Task: estimate the PBEsol result for the (21-1) surface plane of triclinic Hf11N12 in No. 2.
Answer: E_surf 1.7 J m-2

Q: What does r2SCAN+rVV10 give for the (001) surface of Lu2GeTe in I41/amd?
A: The E_surf is 0.9 J m-2.